Calculations on AlIn3P4 (space group P-43m) with DFT (PBEsol) yield an arithmetic mean of the Voigt and Reuss shear moduli of 35.18 GPa, a Young's modulus (Voigt–Reuss–Hill average) of 90.69 GPa, a maximum phonon frequency at Γ (simulation cell) of 393.3 cm⁻¹, a formation energy referenced to the F-43m phases of InP and AlP of 7.447 meV/atom, a Poisson's ratio (Voigt–Reuss–Hill average) of 0.289 and an estimated Vickers hardness (empirical correlation) of 5.311 GPa.
With DFT (PBEsol), we obtain for KNa2CuO2 (space group I4mm) (at 4 GPa) a lowest zone-center optical phonon frequency (negative if imaginary) of 122.7 cm⁻¹, an isotropic average of the lattice thermal conductivity tensor at 300 K of 3.509 W/mK, a basal-plane (⊥ c) lattice thermal conductivity at T = 300 K of 3.990 W/mK, a phonon thermal conductivity along the c-axis at 300 K of 2.547 W/mK and a directionally averaged lattice thermal conductivity at 300 K without isotope scattering of 3.522 W/mK.
With TPSS, we obtain for zinc-blende BP (space group F-43m) (+1% uniaxial strain along [111]) a strain energy Es of 1.422 meV/atom and a uniaxial stress (+ tensile, − compressive) of 3.961 GPa.
With DFT (PBEsol), we obtain for ordered Sc0.5Ga0.5N (space group R-3m) (biaxially strained by +2% in the (0001) plane) an arithmetic mean of the Voigt and Reuss shear moduli of 86.11 GPa, a Young's modulus (Voigt–Reuss–Hill average) of 224.6 GPa, an elastic stiffness constant C11 of 377.0 GPa, an elastic stiffness constant C12 of 111.1 GPa and an elastic stiffness constant C13 of 89.60 GPa.
In the lab, TiAl (phase not stated) shows a resistivity of 48.5 μΩ cm (fused sample). With DFT (PBEsol), we obtain for γ-titanium aluminide (space group P4/mmm) a phonon-limited in-plane resistivity ρab at 300 K of 16.74 micro-ohm cm, a ρph(300 K) along c of 31.47 micro-ohm cm, an electron-phonon coupling constant λ of 0.439 and an electron mean free path (EMFP) at 300 K of 5.095 nm.
Calculations on Ti2InN (space group P63/mmc) with PET-OMat-S (machine-learned potential) yield a cell volume per atom of 14.6 Å^3/atom.
Calculations on AlB3N4 (space group P-43m) with TPSS yield a formation energy referenced to the F-43m phases of BN and AlN of 297.3 meV/atom.
Calculations on hexagonal niobium diboride (ε_[0001] = -1%, uniaxial) with rev-vdW-DF2 yield a density of states N(E) averaged over approximately EF ± 0.2 eV of 0.340 states/eV per atom, an average Fermi velocity of 8.204 10⁵ m/s, a strain energy Es of 1.030 meV/atom and a uniaxial stress (+ tensile, − compressive) of -3.513 GPa.